DFT results

- AuPd2Pt12 in C2/m: DFT (PBE) (remark: doubtful) near-Fermi-level density of states (DOS, window half-width ≈ 0.4 eV) 1.471 states/eV per atom
- zirconium trialuminide (ZrAl3) in C2/m: LAK near-Fermi-level density of states (DOS, window half-width ≈ 0.4 eV) 0.239 states/eV per atom
- TiWAl6 in C2/m, neutral Ti-on-Al antisite (next to 8 Al, 1 Ti and 3 W), 24-atom cell: DFT (PBE) near-Fermi-level density of states (DOS, window half-width ≈ 0.4 eV) 0.426 states/eV per atom
- Zr4HfN5 in I4/m, neutral native nitrogen interstitial (N_i), 30 atoms per supercell: SCAN near-Fermi-level density of states (DOS, window half-width ≈ 0.4 eV) 0.268 states/eV per atom
- LaFeSi in P4/nmm, neutral Si vacancy, 24-atom cell: DFT (PBEsol) near-Fermi-level density of states (DOS, window half-width ≈ 0.4 eV) 1.029 states/eV per atom
- LaCa3Si8 in P-4m2, substitutional aluminum on the silicon site (AlSi) (site 1 of 4), dopant: Al, 12.5%: DFT-LDA near-Fermi-level density of states (DOS, window half-width ≈ 0.4 eV) 0.304 states/eV per atom
- Li2CuP in P63/mmc: r2SCAN meta-GGA near-Fermi-level density of states (DOS, window half-width ≈ 0.4 eV) 0.073 states/eV per atom
- Ti2WHf2C5 in R3m, substitutional boron on the carbon site (BC) (site 1 of 5), dopant: B, 20%: DFT (PBEsol) near-Fermi-level density of states (DOS, window half-width ≈ 0.4 eV) 0.302 states/eV per atom
- Ta2ZrC3 in C2/m, substitutional scandium on the zirconium site (ScZr), dopant: Sc, 25%: DFT (PBE) near-Fermi-level density of states (DOS, window half-width ≈ 0.4 eV) 0.270 states/eV per atom
- C15b Laves phase SnCu4Mg: WC near-Fermi-level density of states (DOS, window half-width ≈ 0.4 eV) 0.195 states/eV per atom
- Ga2IrLi in I4/mmm, substitutional palladium on the iridium site (PdIr), doped with 25% palladium and biaxially strained by +1.5% in the (001) plane: DFT (PBEsol) near-Fermi-level density of states (DOS, window half-width ≈ 0.4 eV) 0.366 states/eV per atom
- Sc2YN3 in P-3m1, neutral vacant scandium site (VSc), 24 atoms per supercell: DFT (PBE) near-Fermi-level density of states (DOS, window half-width ≈ 0.4 eV) 0.357 states/eV per atom
- AlTaHfC in P-3m1, neutral vacant carbon site (VC) (next to 6 Hf), 32 atoms per supercell: DFT (PBE) near-Fermi-level density of states (DOS, window half-width ≈ 0.4 eV) 0.403 states/eV per atom
- OsV6Ge in Pm-3: DFT (PBE) near-Fermi-level density of states (DOS, window half-width ≈ 0.4 eV) 0.909 states/eV per atom
- α-Ta5Si3 in I4/mcm, Ge substituting for Si (9-fold site), 8.33% Ge: DFT (PBE) near-Fermi-level density of states (DOS, window half-width ≈ 0.4 eV) 0.369 states/eV per atom
- Ti4Ge2Ni5Si in C2: optB88-vdW near-Fermi-level density of states (DOS, window half-width ≈ 0.4 eV) 0.823 states/eV per atom